DFT results

transition-state theory on optB88-vdW//r²SCAN+rVV10 (no better than guessing on published processes) run on bare Ru(0001) versus methylated amorphous SiO2 (a model of SiOCH), with 2.8 Si-CH3 and 1.4 OH per nm², initial uptake of tricarbonyl(trimethylenemethane)ruthenium after the inhibitor butanal (100 Pa; a layer with a one-molecule gap in each cell wherever it stays), precursor at 10 Pa (remark: r2SCAN+rVV10 missed its lab check on sticking probabilities; first steps on ideal surfaces, not a film's selectivity; one patch of a glass that a learned potential made; the slab may have a lower form; this approach missed its lab check on selectivity; uptake on Ru(0001) is rough; uptake on SiOCH may be too low) finished: log10 of the uptake selectivity for Ru(0001) over SiOCH (ratio of rates) at 150 °C = 4.2
r2SCAN run on amorphous In-Ga-Zn-O (In:Ga:Zn = 10:1:1), O atom (bonded to 3 In and 1 Zn; 3.53 Å from the defect) at interstitial H (charge -1; as H on metal; nearest metals In at 1.9 Å, In at 2.2 Å, In at 2.6 Å, In at 3.2 Å and In at 3.3 Å) (remark: such values missed their lab check; a learned potential made the glass; usually not the lowest form at this charge) finished: ¹⁷O quadrupolar coupling constant C_Q = -2.82 MHz, EFG asymmetry parameter η = 0.57
r²SCAN+rVV10 run on chlorine-functionalized SiO2(101) in the α-cristobalite phase with 4.9 Cl per nm², reaction SiMe3(NMe2) → SiMe3* + NMe2* (opening one of the surface's Si-O bonds; SiMe3(NMe2) = (dimethylamino)trimethylsilane), 1.63 nm² supercell finished: length of the new Si-O bond in the product = 1.71 angstrom, length of the new N-Si bond in the product = 1.70 angstrom
PBE0-D3(BJ)//ωB97X-D3(BJ) run on gas-phase dissociation In(iPr)3 → In(iPr)2 + iPr (remark: not checked against measurements) finished: D_0 = 2.04 eV
BEEF-vdW on rev-vdW-DF2 geometries run on bare Cu(111), ordered monolayer of the alcohol C8H18O (R-OH → RO* + ½ H2, R = octyl), 5.21 molecules per nm², 2 per cell (remark: this kind of calculation missed its lab check; such changes were mostly too negative) finished: change in work function after coating (Δφ) = -1.34 eV
ωB97M-V//r²SCAN+rVV10 run on Si0.5Ge0.5(100), with OH on each dimer's Si and H on its Ge, on alternate sides of the row, reaction aniline → NHPh* + H* (by N-H scission, opening one of the surface's Si-Ge bonds), 1.22 nm² supercell (remark: not checked against measurements; one random arrangement of the alloy) finished: E(adsorbed products) − E(separated reactants), with the surface annealed = -1.04 eV
ωB97M-V//ωB97X-D3(BJ) run on pre-reactive complex in the gas-phase insertion reaction of InCl3 with SiF2 to give In(SiClF2)Cl2, singlet spin state (remark: not checked against measurements) finished: ΔH(298 K) relative to separated reactants = -51.5 kJ/mol
r2SCAN run on hcp Ru (30-37)[1-210] symmetric tilt grain boundary (remark: not checked against measurements) finished: work of separation (W_sep) = 5.28 J m⁻²
r2SCAN run on a-InGaZnO4 at a low density of 4.75 g/cm³, In atom (with a share of the trapped electrons; neighbours O at 2.13, 2.20, 2.25 and 2.26 Å; nearest metal Zn at 2.61 Å; 2.6 Å from the defect) at interstitial H (charge -1; as a hydroxyl; nearest metals Zn at 2.3 Å, Ga at 2.3 Å, In at 2.6 Å, In at 2.8 Å and In at 2.8 Å) (remark: such values missed their lab check, which had only other elements; a learned potential made the glass; it may ionize in a larger cell; metals trap two of the electrons, and in HSE06 such forms are almost never as stable as charge +1; includes a lasting rearrangement of the glass) finished: ¹¹⁵In quadrupole coupling C_Q (eQV_zz/h) = -242 MHz, EFG asymmetry parameter η = 0.60
r²SCAN-D4//ωB97X-D3(BJ) run on gas-phase dissociation Ru(allyl)Br(CO) → Ru(allyl)Br + CO (remark: not checked against measurements) finished: D_0 = 2.37 eV
LAK on r²SCAN geometries run on amorphous In-Ga mixed oxide with a molar In-to-Ga ratio of 1:5, O atom (bonded to 2 In and 1 Ga; 3.16 Å from the defect) at an O vacancy (charge +2; the missing O was bonded to 2 In and 2 Ga; nearest metals Ga at 2.0 Å, In at 2.4 Å, In at 3.0 Å, Ga at 3.1 Å and In at 3.3 Å) (remark: such values missed their lab check; a learned potential made the glass; includes a lasting rearrangement of the glass) finished: ¹⁷O quadrupolar coupling constant C_Q = 4.37 MHz
HSE06 ΔSCF on r²SCAN+rVV10 geometries run on amorphous HfO2 with 6.7 OH groups/nm², N atom (bonded to H, C and N) of intact adsorbed 1,2,4-triazole, adsorbed at an areal density of 0.84/nm² (remark: its lab check passed, but had no case like this; one small patch, and a learned potential made the glass) finished: N 1s binding energy (referenced to the vacuum level of the adsorbate-free surface, calibrated to one measured line) = 406.50 eV
r²SCAN on r²SCAN+rVV10 geometries run on La-for-Zr substitution at the (100)-plane 180° ferroelectric domain wall in o-phase (Pca2_1) ZrO2, tetragonal mode in phase across the wall, in-register polar layers, -1 charge state, defect position (0, 0, 0) in nonpolar parent cell units, one defect every 51 Å² of wall, non-crossing wall motion (O within its cation tetrahedron) (remark: not checked against measurements; the wall slides freely from some places; the fixed cell favours places midway through a step; depends on the cell's width; uncorrected for its images' field, which can attract the wall) finished: highest overall energy barrier for domain-wall motion past the defect in the easier direction = 0.340 eV, Ea for domain-wall motion past the defect (overall, hard direction) = 0.347 eV
HSE06 run on diamond cubic Si [Fd-3m], Mo on Si's site, charge 0, spin 1, about Td symmetry, nucleus: Si with 3 Si at 2.35 Å and 1 Mo at 2.45 Å, 2.45 Å from the atom with the most spin, mean of 4 alike finished: net spin within the atom's Voronoi cell = -0.005 electrons, s-projected spin magnetization within the atom's PAW sphere = -0.009 electrons, l = 1 component of the spin population in the atom's PAW sphere = -0.031 electrons, d-projected spin magnetization within the atom's PAW sphere = 0.010 electrons
scalar-relativistic r²SCAN run on neutral O atom interacting with a neutral Na atom in vacuum, lowest electronic state found, positive when Na carries the partial positive charge finished: μ at 0.07 Å separation = 5.44 D, μ at 0.1 Å separation = 4.15 D, μ at 0.125 Å separation = 3.24 D, μ at 0.15 Å separation = -0.54 D, μ at 0.2 Å separation = -1.12 D, μ at 0.25 Å separation = -1.20 D
r²SCAN on r²SCAN+rVV10 geometries run on bare NiAl(110), Cl atom (bonded to Al and 2 Ni of the surface) of adsorbed atomic Cl, coverage 1.08 per nm² finished: Bader charge on Cl in the ground state = -0.72 e, Bader charge on core-ionised Cl, counting the hole's positive charge = -0.14 e, screening electrons gained by the adsorbate with the core hole (Bader count, which overstates charge transfer) = 0.42
PBEsol + defect scattering theory run on hexagonal tantalum disilicide [P6222, hexagonal], Co_Ta (remark: not checked against measurements; it's magnetic in only some functionals) finished: Δρ0,avg/c in the dilute limit = 86.8 μΩ cm per at.%
r²SCAN+rVV10 run on In-doped wurtzite GaN with In on 33.3% of cation sites, cell and ions relaxed to zero stress, one Ga32In16N48 SQS cell, single ferroelectric domain finished: clamped-ion piezoelectric constant e33 = -0.85 C m⁻², internal-relaxation part of the piezoelectric stress coefficient e33 = 1.83 C m⁻², elastic stiffness coefficient C33, clamped-ion contribution = 404 GPa
r²SCAN+rVV10 run on ZrO2:La,W (6.25 and 3.12 cat%, respectively) in the monoclinic P21/c phase, 0 GPa, Zr29La2WO64 quasirandom supercell, single configuration finished: CN_eff(O) = 3.3, average bond length lav of O = 2.141 angstrom
RPBE run on 5-atom Ir nanocluster on adsorbate-free beta-Mo2N(001), unreacted on the surface (remark: the same calculation in r2SCAN+rVV10 missed its lab check; rests on an intact structure that is metastable against reacting with the surface) finished: energy of the heaped or upright form less the flat-lying form = 0.11 eV
r²SCAN+rVV10 run on isolated Cl atom on a suspended pristine bilayer of hexagonal SiO2, saddle-point configuration for penetration finished: out-of-plane distance from the sheet's midplane = 2.20 angstrom, AIM atomic charge q(Cl) = -0.16 e, magnetic moment in the PAW sphere of Cl = 0.62 μB, distance d(Cl–O) from the guest Cl to the sheet's closest O = 2.56 angstrom, distance d(Cl–Si) from the guest Cl to the sheet's closest Si = 3.09 angstrom, largest shift in position of a sheet atom = 0.19 angstrom
DD-RSH-CAM run on monoclinic yttrium aluminum nitride (YAl3N4) [Cm, monoclinic], Zn_Y, ordered phase of the alloy (remark: this method missed its lab check) finished: trap level Et − Ev (0/+1) = 1.20 eV, trap depth Ec − Et (0/+1) = 3.06 eV, trap level Et − Ev (−1/0) = 1.59 eV, trap depth Ec − Et (−1/0) = 2.68 eV
r2SCAN run on c-indium oxide, (F_i + F_O) complex, q = 0 finished: Q_O (Bader, single atom at r = 4.0 Å from the defect centre) = -1.28 e, Q_O (Bader, single atom at r = 5.1 Å from the defect centre) = -1.28 e, Q_In (Bader, single atom at r = 5.3 Å from the defect centre) = 1.94 e
DD-PBE0 on HSE06 geometries run on wurtzite zinc oxide [P63mc, hexagonal], Co_Zn, charge +1, spin 2, about Cs symmetry, nucleus: O with 1 Co at 1.89 Å and 3 Zn at 2.02 to 2.03 Å, 1.89 Å from the atom with the most spin, mean of 3 alike (remark: the sign means little, as η is near 1) finished: ¹⁷O quadrupole coupling constant = 1.21 MHz
DD-r²SCAN run on rutile tin dioxide [P42/mnm, tetragonal], (F_O + Al_Sn) complex, ground-state structure at each charge state q (remark: not checked against measurements) finished: relaxation volume ΔV_rel of the 0 charge state = -6.7 Å3, formation energy sensitivity to equibiaxial tensile strain in the (001) plane for the defect with charge 0, ∂E_form/∂ε = 78 meV/%, slope of defect formation energy vs. axial tensile strain, uniaxial stress in the [100] direction, q = 0 = 16 meV/%
ωB97M-V//r²SCAN+rVV10 run on bare a-Al2O3 slab, reaction Al* + 3 HCl(g) + CO(g) → Al vacancy holding 3 H + AlCl3(CO)(g) at a top Al atom (originally bonded to 3 O), 1.11 nm² surface cell (remark: not checked against measurements; one patch of a glass that a learned potential made) finished: energy of the overall reaction per atom removed = -2.43 eV
transition-state theory on optB88-vdW//r²SCAN+rVV10 run on bare W(110), MoCl5 adsorbed on a full inhibitor layer of acetylacetone (enol) (bound by Hacac → C5H7O2* + ½ H2; 2.7 per nm²), 1.48 nm² cell, gas at 10 Pa (remark: not checked against measurements; the inhibitors move aside, over an unknown barrier; with estimated vibrations) finished: log10(equilibrium coverage) of the molecularly adsorbed species at 400 °C, as a fraction of sites and with reactions neglected = -7.1
transition-state theory on HSE06-D3(BJ)//r²SCAN+rVV10 run on hydroxylated monoclinic ZrO2(-111) with 4.5 bridging OH nm⁻², reaction O-H* + MoO2Cl2 → O-MoO2Cl* + HCl at a full inhibitor layer of butanal (bound by butanal + H* → C4H9O*; 3.0 per nm²), less one molecule per cell,, cell footprint 1.33 nm², gas pressure set to 10 Pa (remark: not checked against measurements; from a constrained structure, not a true saddle; other bonds change too; the products lie above the transition state; with estimated vibrations) finished: log10 of the net rate per site in s⁻¹ at 250 °C, ignoring competing reactions = 2.3, log10 of the net rate per site in s⁻¹ at 400 °C, ignoring competing reactions = 4.1, log10 of the net rate per site in s⁻¹ at 550 °C, ignoring competing reactions = 4.1
r²SCAN+rVV10//rev-vdW-DF2 run on beta-zirconium diiodide (remark: not checked against measurements) finished: harmonic ΔG of formation from Zr(s) + I2(g) at 200 °C and 1 bar I2 = -1.022 eV per atom, harmonic ΔG of formation from Zr(s) + I2(g) at 300 °C and 1 bar I2 = -0.964 eV per atom, harmonic ΔG of formation from Zr(s) + I2(g) at 400 °C and 1 bar I2 = -0.906 eV per atom
PBEsol + Landauer transport run on S in bcc Mo (at the Σ13 (510)[001] STGB), interstitial, 3.95 solute atoms/nm² (remark: the same calculation in r2SCAN missed its lab check on pure metals' clean boundaries; may not be converged) finished: solute contribution to the specific grain boundary resistance = 0.379 fΩ m², area-normalized resistance = 0.939 fΩ m², electron reflection coefficient R (mean) = 54.5 %, ballistic Landauer conductance per unit area = 0.5798 ×10¹⁵ S/m²
r²SCAN-D4//ωB97X-D3(BJ) run on gas-phase dissociation RhCp(PF3) → Rh(PF3) + Cp (remark: not checked against measurements; a ground state's spin is unsure) finished: D_0 = 2.96 eV
rev-vdW-DF2 run on CuAl [C2/m], (201) surface, outer planes as cut: Al/Al/AlCu/Cu3 at depths of 0.0/0.7/0.8/1.5 Å, axes: 12.1 × 4.1 × 6.9 Å (remark: not checked against measurements) finished: surface energy σ (at mid-range chemical potentials) = 1.53 J m⁻², surface energy σ (Al-poor limit) = 1.54 J m⁻², surface energy σ (Al-rich limit) = 1.51 J m⁻²